{"formula": "gas-phase dissociative ionization e⁻ + InMe2(O2CH) → InMe2⁺ + O2CH + 2 e⁻", "xc": "CCSD(T)//ωB97X-D3(BJ)", "remark": "not checked against measurements", "Eth (thermochemical, 0 K) [eV]": 10.71}